Relaxed structures from a DFT study of Al(C2H5)3 adsorbed on Al-terminated Al3Ti(110) precovered with 2.9 CH3CH(CH3)O per nm²

They can include metastable forms and reference structures, such as a clean host or a free molecule. Learned potentials proposed many of the starting structures, and made any amorphous part.

A slab (Al67C18H43O4Ti18), relaxed in rev-vdW-DF2 with the first 48 atoms held:
150
Lattice="10.842 0 0 -2.7105 12.9145 0 0 0 30" pbc="T T F"
Al 1.355 2.152 6
Al 4.066 2.152 6
Al 6.776 2.152 6
Al 9.487 2.152 6
Al -1.355 6.457 6
Al 1.355 6.457 6
Al 4.066 6.457 6
Al 6.776 6.457 6
Al -1.355 10.762 6
Al 1.355 10.762 6
Al 4.066 10.762 6
Al 6.776 10.762 6
Al 0 0 7.355
Ti 2.711 0 7.355
Al 5.421 0 7.355
Ti 8.132 0 7.355
Ti 0 4.305 7.355
Al 2.71 4.305 7.355
Ti 5.421 4.305 7.355
Al 8.132 4.305 7.355
Al 0 8.61 7.355
Ti 2.711 8.61 7.355
Al 5.421 8.61 7.355
Ti 8.131 8.61 7.355
Al 1.355 2.152 8.71
Al 4.066 2.152 8.71
Al 6.776 2.152 8.71
Al 9.487 2.152 8.71
Al -1.355 6.457 8.71
Al 1.355 6.457 8.71
Al 4.066 6.457 8.71
Al 6.776 6.457 8.71
Al -1.355 10.762 8.71
Al 1.355 10.762 8.71
Al 4.066 10.762 8.71
Al 6.776 10.762 8.71
Ti 0 0 10.066
Al 2.711 0 10.066
Ti 5.421 0 10.066
Al 8.132 0 10.066
Al 0 4.305 10.066
Ti 2.71 4.305 10.066
Al 5.421 4.305 10.066
Ti 8.132 4.305 10.066
Ti 0 8.61 10.066
Al 2.711 8.61 10.066
Ti 5.421 8.61 10.066
Al 8.131 8.61 10.066
Al 1.342 2.154 11.411
Al 4.062 2.157 11.425
Al 6.78 2.157 11.423
Al 9.502 2.152 11.408
Al 4.056 6.45 11.405
Al -1.345 6.461 11.412
Al 1.345 6.461 11.409
Al 6.788 6.451 11.405
Al 4.068 10.742 11.423
Al 6.773 10.745 11.42
Al -1.346 10.758 11.421
Al 1.348 10.756 11.42
Ti 2.717 0.017 12.721
Ti 0 4.313 12.712
Ti 2.716 8.595 12.745
Ti 5.411 12.908 12.727
Ti 5.423 4.333 12.803
Al 0.006 8.608 12.818
Al 5.42 8.579 12.846
Ti 8.128 8.606 12.754
Al -2.707 12.897 12.932
Al 2.702 4.298 13.006
Al 8.143 4.304 12.997
Al 2.706 12.907 13.014
Al 1.429 2.1 14.067
Al 4.081 2.148 14.08
Al 6.763 2.134 14.073
Al 9.396 2.084 14.05
Al 1.4 6.496 14.107
Al 4.071 6.483 14.053
Al 6.786 6.489 14.052
Al 9.457 6.514 14.112
Al -1.398 10.655 14.112
Al 1.402 10.673 14.106
Al 4.054 10.732 14.126
Al 6.773 10.726 14.13
O -0.022 2.483 15.227
O 0.018 6.481 15.418
O -0.001 10.762 15.418
O 5.413 10.526 15.462
H 5.355 8.515 15.995
H -0.153 12.714 16.107
H 9.407 4.483 16.239
H 6.935 5.075 16.512
C 5.389 9.497 16.509
C -0.034 11.704 16.546
H 7.642 1.202 16.592
C -0.052 2.866 16.645
H 2.126 11.779 16.631
Al 5.545 2.882 16.668
H 4.554 5.967 16.743
H 1.079 8.636 16.657
H 7.539 9.47 16.689
H 3.244 9.597 16.717
H 3.086 1.845 16.755
H 8.636 2.991 16.826
H 0.832 3.51 16.795
H 2.182 7.245 16.845
H -1.464 8.254 16.79
H 6.14 0.375 16.855
H 3.093 3.604 16.861
C 9.519 3.637 16.93
C 0.066 6.743 16.859
H -2.168 11.504 16.881
H 8.743 6.616 17.101
C 6.697 1.277 17.156
C 3.611 2.695 17.224
C 1.221 7.674 17.171
H 10.074 0.925 17.273
H 1.013 1.099 17.283
C 6.241 4.669 17.273
H 0.246 5.766 17.342
C -1.267 7.306 17.312
C 6.656 9.597 17.33
C 4.141 9.681 17.346
C 1.27 11.633 17.307
C -1.222 11.368 17.424
C 0.067 1.612 17.49
C 5.182 5.722 17.622
H -1.156 10.326 17.769
H 6.712 10.575 17.834
H 1.381 10.663 17.813
H 4.147 10.67 17.831
H 9.531 4.02 17.963
H 5.622 6.673 17.971
H 6.675 8.806 18.096
H 4.088 8.903 18.122
H 1.305 12.431 18.065
H 6.871 4.479 18.165
H 1.28 7.853 18.257
H -1.239 12.024 18.308
H 4.495 5.375 18.41
H -1.251 7.497 18.397
H 0.038 1.866 18.561
C 7.006 1.228 18.664
C 3.476 2.591 18.756
H 7.601 0.337 18.938
H 7.58 2.109 18.994
H 3.818 1.611 19.125
H 2.432 2.715 19.099
H 6.09 1.202 19.275
H 4.075 3.352 19.282

A slab (Al67C18H43O4Ti18), relaxed in rev-vdW-DF2 with the first 48 atoms held:
150
Lattice="10.842 0 0 -2.7105 12.9145 0 0 0 30" pbc="T T F"
Al 1.355 2.152 6
Al 4.066 2.152 6
Al 6.776 2.152 6
Al 9.487 2.152 6
Al -1.355 6.457 6
Al 1.355 6.457 6
Al 4.066 6.457 6
Al 6.776 6.457 6
Al -1.355 10.762 6
Al 1.355 10.762 6
Al 4.066 10.762 6
Al 6.776 10.762 6
Al 0 0 7.355
Ti 2.711 0 7.355
Al 5.421 0 7.355
Ti 8.132 0 7.355
Ti 0 4.305 7.355
Al 2.71 4.305 7.355
Ti 5.421 4.305 7.355
Al 8.132 4.305 7.355
Al 0 8.61 7.355
Ti 2.711 8.61 7.355
Al 5.421 8.61 7.355
Ti 8.131 8.61 7.355
Al 1.355 2.152 8.71
Al 4.066 2.152 8.71
Al 6.776 2.152 8.71
Al 9.487 2.152 8.71
Al -1.355 6.457 8.71
Al 1.355 6.457 8.71
Al 4.066 6.457 8.71
Al 6.776 6.457 8.71
Al -1.355 10.762 8.71
Al 1.355 10.762 8.71
Al 4.066 10.762 8.71
Al 6.776 10.762 8.71
Ti 0 0 10.066
Al 2.711 0 10.066
Ti 5.421 0 10.066
Al 8.132 0 10.066
Al 0 4.305 10.066
Ti 2.71 4.305 10.066
Al 5.421 4.305 10.066
Ti 8.132 4.305 10.066
Ti 0 8.61 10.066
Al 2.711 8.61 10.066
Ti 5.421 8.61 10.066
Al 8.131 8.61 10.066
Al 1.353 2.148 11.411
Al 9.493 2.141 11.419
Al 4.064 2.158 11.42
Al 6.771 2.152 11.422
Al -1.345 6.454 11.424
Al 1.346 6.456 11.414
Al 4.056 6.452 11.406
Al 6.788 6.454 11.407
Al -1.344 10.765 11.405
Al 1.346 10.766 11.421
Al 4.064 10.753 11.424
Al 6.776 10.751 11.408
Ti 2.714 0.032 12.747
Ti 8.124 0.007 12.728
Ti 0.002 4.289 12.707
Ti 2.723 8.607 12.741
Ti 8.126 8.617 12.749
Ti 5.42 4.33 12.816
Al 0.006 8.607 12.802
Al 5.422 8.591 12.838
Al 10.835 0.009 12.889
Al 5.426 0.017 12.989
Al 2.684 4.313 13.041
Al 8.159 4.318 13.051
Al -1.433 10.682 14.041
Al 1.354 2.136 14.138
Al 6.785 2.135 14.077
Al 4.061 2.15 14.071
Al 4.079 6.494 14.051
Al 6.784 6.501 14.052
Al 1.418 6.564 14.092
Al 9.446 6.557 14.114
Al 1.451 10.681 14.074
Al 6.761 10.745 14.106
Al 4.078 10.757 14.135
Al 9.459 2.13 14.15
O -0.01 10.999 15.233
O 0.029 6.537 15.389
O -0.008 2.063 15.493
O 5.436 10.523 15.475
H 5.486 8.494 15.931
H 7.886 12.337 16.12
H 0.07 4.673 16.291
H 6.957 4.901 16.425
C 5.456 9.455 16.484
H 9.092 0.216 16.635
H 6.279 0.363 16.576
C 0.08 5.729 16.614
H 3.752 0.007 16.733
H 2.925 1.948 16.725
Al 5.401 2.875 16.655
H 2.253 5.845 16.716
H 3.299 9.391 16.661
H 7.608 9.585 16.699
C -0.089 11.074 16.696
C 0.042 1.451 16.828
H 7.574 1.52 16.77
H 2.96 3.7 16.788
H 4.75 6.086 16.822
H -0.891 9.066 16.812
C 10.165 0.117 16.858
H 8.768 5.839 16.89
H -1.055 11.561 16.915
H 1.112 1.285 17.037
H 0.872 9.169 17.021
H 2.017 11.459 17.019
C 6.556 1.282 17.124
C 3.455 2.796 17.186
C 6.279 4.575 17.237
C 1.044 11.935 17.215
C 4.183 9.524 17.306
C 6.707 9.585 17.333
C -0.082 9.665 17.256
C 1.373 6.029 17.353
C -1.148 6.026 17.454
H 9.308 2.746 17.566
C 5.382 5.741 17.662
H 1.4 7.077 17.686
C 10.325 2.429 17.848
H -1.146 7.073 17.791
H 4.11 10.494 17.824
H 0.121 3.317 17.931
H 6.681 10.511 17.925
H 7.559 12.587 17.86
H 5.957 6.62 18.008
H 6.779 8.73 18.022
H 6.949 4.3 18.077
H 4.177 8.721 18.059
H 1.463 5.381 18.239
H 9.675 5.378 18.343
H -0.211 9.681 18.35
H 0.945 12.072 18.303
H 4.697 5.463 18.479
C 6.618 1.003 18.637
C 3.297 2.728 18.717
H 10.272 1.952 18.839
H 7.373 0.234 18.888
H 5.653 0.644 19.027
H 2.245 2.837 19.041
H 3.656 1.767 19.116
H 6.879 1.907 19.213
H 3.87 3.517 19.231

A slab (Al67C18H43O4Ti18), relaxed in rev-vdW-DF2 with the first 48 atoms held:
150
Lattice="10.842 0 0 -2.7105 12.9145 0 0 0 30" pbc="T T F"
Al 1.355 2.152 6
Al 4.066 2.152 6
Al 6.776 2.152 6
Al 9.487 2.152 6
Al -1.355 6.457 6
Al 1.355 6.457 6
Al 4.066 6.457 6
Al 6.776 6.457 6
Al -1.355 10.762 6
Al 1.355 10.762 6
Al 4.066 10.762 6
Al 6.776 10.762 6
Al 0 0 7.355
Ti 2.711 0 7.355
Al 5.421 0 7.355
Ti 8.132 0 7.355
Ti 0 4.305 7.355
Al 2.71 4.305 7.355
Ti 5.421 4.305 7.355
Al 8.132 4.305 7.355
Al 0 8.61 7.355
Ti 2.711 8.61 7.355
Al 5.421 8.61 7.355
Ti 8.131 8.61 7.355
Al 1.355 2.152 8.71
Al 4.066 2.152 8.71
Al 6.776 2.152 8.71
Al 9.487 2.152 8.71
Al -1.355 6.457 8.71
Al 1.355 6.457 8.71
Al 4.066 6.457 8.71
Al 6.776 6.457 8.71
Al -1.355 10.762 8.71
Al 1.355 10.762 8.71
Al 4.066 10.762 8.71
Al 6.776 10.762 8.71
Ti 0 0 10.066
Al 2.711 0 10.066
Ti 5.421 0 10.066
Al 8.132 0 10.066
Al 0 4.305 10.066
Ti 2.71 4.305 10.066
Al 5.421 4.305 10.066
Ti 8.132 4.305 10.066
Ti 0 8.61 10.066
Al 2.711 8.61 10.066
Ti 5.421 8.61 10.066
Al 8.131 8.61 10.066
Al 1.367 2.149 11.399
Al 9.481 2.148 11.386
Al 4.079 2.155 11.404
Al 6.767 2.156 11.403
Al 1.357 6.441 11.449
Al 4.074 6.472 11.364
Al 6.761 6.477 11.377
Al -1.364 10.764 11.4
Al 1.361 10.761 11.402
Al 4.06 10.774 11.425
Al 6.778 10.776 11.412
Al 9.483 6.446 11.465
Ti 5.424 4.335 12.69
Ti 2.719 8.577 12.726
Ti 8.114 8.585 12.716
Ti -0.002 12.907 12.747
Al 0.008 0.01 12.839
Al 5.412 0.011 12.818
Ti 0 4.273 12.802
Ti 5.426 12.905 12.757
Al 5.418 8.654 12.889
Al 2.743 4.326 12.972
Al 8.105 4.35 13.03
Al -0.002 8.459 13.061
Al 1.399 2.06 14.02
Al 9.464 2.071 13.988
Al 4.043 2.102 14.079
Al 6.839 2.073 14.054
Al 4.093 6.481 14.058
Al 6.731 6.504 14.09
Al -1.334 10.714 14.062
Al 1.301 10.758 14.067
Al 4.074 10.838 14.148
Al 6.768 10.845 14.118
Al 1.395 6.409 14.291
Al 9.425 6.474 14.357
O 5.473 2.246 15.35
Al 0.013 4.162 15.372
O 2.627 10.806 15.418
O 8.188 10.935 15.413
O 5.365 6.65 15.501
H 6.885 8.78 15.871
H 5.984 4.082 16.17
H -1.731 12.61 16.205
C 1.77 6.35 16.323
H 4.362 8.259 16.313
H 2.267 8.464 16.298
H 2.805 5.974 16.387
C 9.281 6.517 16.414
H 0.653 12.363 16.404
H 6.628 12.904 16.389
H 4.883 0.359 16.505
C 5.622 3.105 16.534
H 3.556 3.746 16.497
H 7.211 5.832 16.642
C 5.202 7.606 16.611
H 9.04 7.577 16.609
C -2.367 11.78 16.576
H 8.39 4.544 16.735
C 6.44 8.461 16.824
C 2.416 11.157 16.827
H 7.589 2.268 16.93
H -0.608 6.35 16.931
C 1.677 7.761 16.907
H 0.639 8.133 16.891
C 1.612 12.437 16.939
C 8.217 5.595 17.008
H 1.2 5.652 16.962
H -0.704 10.489 17.117
H 4.352 12.078 17.063
H 1.418 1.963 17.18
H 9.795 2.794 17.187
C 4.272 3.275 17.191
C 7.2 12.359 17.157
C -0.179 3.478 17.255
H 1.846 10.32 17.261
H 7.204 7.926 17.402
H 6.17 9.364 17.391
H 4.323 10.328 17.424
H 3.867 2.303 17.506
C 6.649 2.481 17.465
C 3.76 11.267 17.515
C -1.595 10.941 17.582
H 6.567 11.563 17.575
H 3.95 6.271 17.823
H 6.273 1.539 17.892
C 1.005 2.723 17.867
H -0.492 4.285 17.936
C 4.86 6.874 17.904
H 10.159 0.148 17.968
H 2.034 7.825 17.953
H 8.615 10.128 17.97
H 1.399 12.653 18
H 1.824 3.411 18.117
H 4.36 3.918 18.079
H 8.18 5.638 18.114
H 5.693 6.222 18.205
H 6.879 3.172 18.29
H -1.264 11.564 18.428
H 3.626 11.487 18.585
H 4.707 7.616 18.705
H 0.722 2.204 18.8

A slab (Al67C18H43O4Ti18), relaxed in rev-vdW-DF2 with the first 48 atoms held:
150
Lattice="10.842 0 0 -2.7105 12.9145 0 0 0 30" pbc="T T F"
Al 1.355 2.152 6
Al 4.066 2.152 6
Al 6.776 2.152 6
Al 9.487 2.152 6
Al -1.355 6.457 6
Al 1.355 6.457 6
Al 4.066 6.457 6
Al 6.776 6.457 6
Al -1.355 10.762 6
Al 1.355 10.762 6
Al 4.066 10.762 6
Al 6.776 10.762 6
Al 0 0 7.355
Ti 2.711 0 7.355
Al 5.421 0 7.355
Ti 8.132 0 7.355
Ti 0 4.305 7.355
Al 2.71 4.305 7.355
Ti 5.421 4.305 7.355
Al 8.132 4.305 7.355
Al 0 8.61 7.355
Ti 2.711 8.61 7.355
Al 5.421 8.61 7.355
Ti 8.131 8.61 7.355
Al 1.355 2.152 8.71
Al 4.066 2.152 8.71
Al 6.776 2.152 8.71
Al 9.487 2.152 8.71
Al -1.355 6.457 8.71
Al 1.355 6.457 8.71
Al 4.066 6.457 8.71
Al 6.776 6.457 8.71
Al -1.355 10.762 8.71
Al 1.355 10.762 8.71
Al 4.066 10.762 8.71
Al 6.776 10.762 8.71
Ti 0 0 10.066
Al 2.711 0 10.066
Ti 5.421 0 10.066
Al 8.132 0 10.066
Al 0 4.305 10.066
Ti 2.71 4.305 10.066
Al 5.421 4.305 10.066
Ti 8.132 4.305 10.066
Ti 0 8.61 10.066
Al 2.711 8.61 10.066
Ti 5.421 8.61 10.066
Al 8.131 8.61 10.066
Al 1.342 2.155 11.412
Al 4.062 2.158 11.428
Al 6.78 2.157 11.423
Al 9.501 2.153 11.408
Al -1.345 6.462 11.412
Al 1.345 6.462 11.409
Al 4.056 6.45 11.405
Al 6.788 6.452 11.405
Al 4.068 10.743 11.423
Al 6.773 10.745 11.42
Al -1.347 10.758 11.421
Al 1.348 10.757 11.421
Ti 2.716 0.018 12.721
Ti 0 4.314 12.713
Ti 2.715 8.596 12.745
Ti 5.411 12.909 12.727
Ti 5.423 4.336 12.803
Al 0.005 8.609 12.817
Al 5.419 8.58 12.846
Ti 8.128 8.607 12.753
Al -2.707 12.898 12.934
Al 2.703 4.299 13.006
Al 8.142 4.305 12.995
Al 2.705 12.909 13.014
Al 9.394 2.086 14.049
Al 1.43 2.102 14.067
Al 6.762 2.136 14.074
Al 4.082 2.151 14.086
Al 1.4 6.497 14.106
Al 4.071 6.486 14.053
Al 6.787 6.492 14.054
Al 9.459 6.516 14.112
Al -1.401 10.655 14.11
Al 1.398 10.675 14.108
Al 4.051 10.735 14.125
Al 6.77 10.727 14.13
O -0.024 2.496 15.221
O 0.021 6.491 15.419
O -0.009 10.767 15.418
O 5.409 10.531 15.46
H 5.318 8.524 16.003
H -0.168 12.727 16.085
H 9.391 4.506 16.207
H 6.912 5.077 16.518
C 5.375 9.507 16.513
C -0.05 11.722 16.535
H 7.668 1.207 16.599
C -0.052 2.906 16.633
H 1.097 8.65 16.645
H 2.109 11.809 16.63
Al 5.554 2.86 16.696
H 4.517 5.927 16.742
H 7.526 9.448 16.674
H 3.233 9.646 16.736
H 3.116 1.79 16.806
H 8.635 3.015 16.814
H 0.827 3.562 16.765
H 2.191 7.252 16.84
H -1.444 8.29 16.776
H 6.181 0.359 16.881
H 3.089 3.547 16.91
C 9.512 3.67 16.909
C 0.072 6.765 16.858
H -2.186 11.525 16.859
H 8.747 6.659 17.095
C 6.729 1.27 17.175
C 1.234 7.69 17.164
H 10.09 0.976 17.305
H 1.029 1.16 17.299
C 3.628 2.649 17.269
C 6.226 4.664 17.283
H 0.243 5.791 17.349
C -1.257 7.343 17.305
C 6.649 9.586 17.324
C 1.251 11.661 17.303
C 4.137 9.719 17.357
C -1.243 11.396 17.41
C 0.08 1.671 17.501
C 5.148 5.7 17.623
H -1.18 10.358 17.769
H 6.724 10.562 17.83
H 1.363 10.693 17.813
H 4.163 10.711 17.836
H 9.523 4.066 17.936
H 5.57 6.662 17.966
H 6.663 8.792 18.087
H 4.076 8.947 18.14
H 1.278 12.461 18.058
H 6.859 4.492 18.177
H 1.294 7.874 18.248
H -1.266 12.062 18.286
H 4.466 5.346 18.413
H -1.242 7.54 18.388
H 0.057 1.948 18.567
C 7.056 1.226 18.68
C 3.513 2.548 18.803
H 7.67 0.346 18.947
H 7.618 2.117 19.004
H 3.886 1.579 19.172
H 2.47 2.644 19.158
H 6.148 1.182 19.301
H 4.098 3.326 19.32

A slab (Al67C18H43O4Ti18), relaxed in rev-vdW-DF2 with the first 48 atoms held:
150
Lattice="10.842 0 0 -2.7105 12.9145 0 0 0 30" pbc="T T F"
Al 1.355 2.152 6
Al 4.066 2.152 6
Al 6.776 2.152 6
Al 9.487 2.152 6
Al -1.355 6.457 6
Al 1.355 6.457 6
Al 4.066 6.457 6
Al 6.776 6.457 6
Al -1.355 10.762 6
Al 1.355 10.762 6
Al 4.066 10.762 6
Al 6.776 10.762 6
Al 0 0 7.355
Ti 2.711 0 7.355
Al 5.421 0 7.355
Ti 8.132 0 7.355
Ti 0 4.305 7.355
Al 2.71 4.305 7.355
Ti 5.421 4.305 7.355
Al 8.132 4.305 7.355
Al 0 8.61 7.355
Ti 2.711 8.61 7.355
Al 5.421 8.61 7.355
Ti 8.131 8.61 7.355
Al 1.355 2.152 8.71
Al 4.066 2.152 8.71
Al 6.776 2.152 8.71
Al 9.487 2.152 8.71
Al -1.355 6.457 8.71
Al 1.355 6.457 8.71
Al 4.066 6.457 8.71
Al 6.776 6.457 8.71
Al -1.355 10.762 8.71
Al 1.355 10.762 8.71
Al 4.066 10.762 8.71
Al 6.776 10.762 8.71
Ti 0 0 10.066
Al 2.711 0 10.066
Ti 5.421 0 10.066
Al 8.132 0 10.066
Al 0 4.305 10.066
Ti 2.71 4.305 10.066
Al 5.421 4.305 10.066
Ti 8.132 4.305 10.066
Ti 0 8.61 10.066
Al 2.711 8.61 10.066
Ti 5.421 8.61 10.066
Al 8.131 8.61 10.066
Al 1.353 2.148 11.411
Al 9.492 2.141 11.419
Al 4.064 2.157 11.42
Al 6.771 2.151 11.422
Al -1.345 6.453 11.424
Al 1.346 6.455 11.415
Al 4.056 6.452 11.406
Al 6.788 6.454 11.407
Al -1.344 10.764 11.405
Al 1.346 10.764 11.422
Al 4.064 10.752 11.425
Al 6.776 10.751 11.408
Ti 2.714 0.032 12.743
Ti 8.124 0.004 12.728
Ti 0.002 4.287 12.707
Ti 2.721 8.606 12.743
Ti 8.126 8.617 12.749
Ti 5.42 4.331 12.813
Al 0.005 8.604 12.804
Al 5.42 8.589 12.837
Al 10.835 0.01 12.888
Al 5.425 0.013 12.988
Al 2.685 4.31 13.041
Al 8.158 4.316 13.049
Al -1.43 10.685 14.042
Al 1.355 2.134 14.14
Al 4.062 2.146 14.073
Al 6.785 2.132 14.076
Al 4.077 6.493 14.052
Al 6.783 6.499 14.053
Al 1.416 6.56 14.094
Al 9.444 6.554 14.113
Al 1.445 10.684 14.08
Al 6.76 10.743 14.106
Al 4.076 10.753 14.139
Al 9.459 2.13 14.15
O -0.015 10.983 15.248
O 0.025 6.517 15.388
O -0.011 2.067 15.494
O 5.437 10.511 15.475
H 5.524 8.479 15.915
H 7.964 12.34 16.105
H 0.021 4.642 16.268
H 7.013 4.785 16.428
C 5.466 9.435 16.476
H 9.134 0.153 16.61
H 6.221 0.264 16.572
C 0.064 5.693 16.604
H 3.309 9.324 16.627
H 7.561 1.371 16.742
H 2.958 1.862 16.736
Al 5.422 2.791 16.671
H 2.24 5.737 16.689
H -0.893 8.974 16.733
H 7.612 9.607 16.719
C -0.099 10.987 16.714
C 10.208 0.096 16.843
C 0.031 1.457 16.83
H 2.97 3.616 16.775
H 4.811 5.999 16.834
H 1.017 12.839 16.847
H 8.759 5.879 16.895
H 0.869 9.071 16.948
H -1.068 11.458 16.953
C 6.542 1.169 17.117
H 1.102 1.335 17.065
H 2.003 11.37 17.059
C 3.473 2.724 17.19
C 6.332 4.477 17.244
C -0.087 9.553 17.206
C 1.372 5.945 17.335
C 4.183 9.467 17.284
C 6.703 9.584 17.341
C 1.026 11.829 17.277
H 9.235 2.701 17.523
C -1.148 6.014 17.46
C 5.459 5.663 17.665
H 1.436 6.99 17.675
C 10.25 2.41 17.838
H -1.104 7.049 17.827
H 4.084 10.428 17.814
H 7.609 12.562 17.843
H 6.651 10.505 17.94
H 0.017 3.314 17.951
H 6.052 6.541 17.979
H 4.186 8.653 18.026
H 6.785 8.725 18.025
H 7 4.196 18.084
H 1.448 5.289 18.216
H 9.653 5.341 18.329
H -0.217 9.519 18.299
H 0.926 11.909 18.371
H 4.791 5.409 18.504
C 6.623 0.886 18.628
C 3.298 2.677 18.72
H 10.175 1.922 18.822
H 7.357 0.093 18.865
H 5.654 0.558 19.036
H 2.239 2.763 19.029
H 3.677 1.733 19.141
H 6.924 1.78 19.2
H 3.844 3.491 19.225

A slab (Al67C18H43O4Ti18), relaxed in rev-vdW-DF2 with the first 48 atoms held:
150
Lattice="10.842 0 0 -2.7105 12.9145 0 0 0 30" pbc="T T F"
Al 1.355 2.152 6
Al 4.066 2.152 6
Al 6.776 2.152 6
Al 9.487 2.152 6
Al -1.355 6.457 6
Al 1.355 6.457 6
Al 4.066 6.457 6
Al 6.776 6.457 6
Al -1.355 10.762 6
Al 1.355 10.762 6
Al 4.066 10.762 6
Al 6.776 10.762 6
Al 0 0 7.355
Ti 2.711 0 7.355
Al 5.421 0 7.355
Ti 8.132 0 7.355
Ti 0 4.305 7.355
Al 2.71 4.305 7.355
Ti 5.421 4.305 7.355
Al 8.132 4.305 7.355
Al 0 8.61 7.355
Ti 2.711 8.61 7.355
Al 5.421 8.61 7.355
Ti 8.131 8.61 7.355
Al 1.355 2.152 8.71
Al 4.066 2.152 8.71
Al 6.776 2.152 8.71
Al 9.487 2.152 8.71
Al -1.355 6.457 8.71
Al 1.355 6.457 8.71
Al 4.066 6.457 8.71
Al 6.776 6.457 8.71
Al -1.355 10.762 8.71
Al 1.355 10.762 8.71
Al 4.066 10.762 8.71
Al 6.776 10.762 8.71
Ti 0 0 10.066
Al 2.711 0 10.066
Ti 5.421 0 10.066
Al 8.132 0 10.066
Al 0 4.305 10.066
Ti 2.71 4.305 10.066
Al 5.421 4.305 10.066
Ti 8.132 4.305 10.066
Ti 0 8.61 10.066
Al 2.711 8.61 10.066
Ti 5.421 8.61 10.066
Al 8.131 8.61 10.066
Al 6.794 2.149 11.419
Al 9.471 2.145 11.415
Al 1.342 2.152 11.425
Al 4.078 2.155 11.419
Al -1.344 6.46 11.407
Al 1.343 6.468 11.424
Al 4.065 6.475 11.426
Al 6.775 6.471 11.416
Al -1.343 10.768 11.415
Al 1.342 10.77 11.411
Al 4.055 10.765 11.41
Al 6.786 10.763 11.404
Ti 2.709 0.03 12.726
Ti 0.009 4.294 12.733
Ti 5.412 4.31 12.734
Al -0.002 8.633 12.817
Ti 2.713 8.625 12.752
Al 5.418 8.63 12.84
Ti 8.123 8.609 12.753
Ti 5.422 12.862 12.77
Al 8.133 4.297 12.902
Al 2.712 4.312 13.017
Al -2.699 12.91 13.004
Al 2.698 12.904 13
Al 1.382 2.156 14.092
Al 4.047 2.162 14.079
Al 6.677 2.214 14.07
Al 9.585 2.205 14.074
Al 1.429 6.541 14.09
Al 4.067 6.488 14.139
Al 6.763 6.454 14.123
Al 9.404 6.536 14.052
Al -1.416 10.682 14.093
Al 1.409 10.681 14.088
Al 4.069 10.722 14.07
Al 6.774 10.72 14.059
O 8.127 1.88 15.238
O -0.032 6.315 15.281
O 0 10.847 15.375
O 5.431 6.698 15.482
H 5.756 8.681 16.013
H -0.026 12.773 16.155
C 5.526 7.723 16.523
H 3.396 8.112 16.536
C 0.011 11.733 16.538
H 6.116 12.604 16.591
C 8.079 1.716 16.694
C -0.147 6.324 16.736
H -0.815 8.384 16.746
H 2.182 11.779 16.68
H -2.141 11.586 16.783
H 10.089 0.926 16.862
H 7.048 1.394 16.92
H 5.055 4.251 16.894
H 0.825 4.395 16.904
H 7.616 7.29 16.889
H 3.352 3.8 16.977
H 7.641 3.822 16.99
H -1.15 5.916 16.959
H 0.935 8.178 16.995
C 9.055 0.632 17.11
H 9.377 3.396 17.105
H 1.919 5.792 17.077
C -0.054 7.756 17.233
C 4.197 7.849 17.245
H 4.798 1.755 17.259
C 8.354 3.062 17.347
C 0.914 5.411 17.317
C 1.308 11.517 17.299
C -1.224 11.463 17.381
C 6.672 7.359 17.453
C 4.283 3.838 17.566
H 1.403 10.467 17.619
H 3.938 6.905 17.75
H -1.207 10.442 17.791
H 6.48 6.392 17.944
H 4.256 8.647 18.002
C 4.652 2.45 18.114
H 8.996 0.466 18.197
H 1.099 1.929 18.162
H 6.795 8.132 18.227
H 1.334 12.145 18.204
H -1.274 12.175 18.22
H -0.203 7.798 18.325
H 8.266 2.983 18.442
H 4.126 4.568 18.378
H 0.818 5.36 18.412
H 5.635 2.484 18.619
C 1.43 2.083 19.208
Al 3.346 1.608 19.329
H 1.373 3.181 19.341
H 3.075 12.466 19.783
H 0.442 0.304 20.041
H 10.27 1.755 20.078
C 0.465 1.395 20.186
C 5.474 0.026 20.727
C 3.972 0.358 20.732
H 0.664 12.343 20.683
H 6.088 0.933 20.84
H 0.758 1.566 21.233
H 3.047 12.254 21.542
H 3.692 0.802 21.708
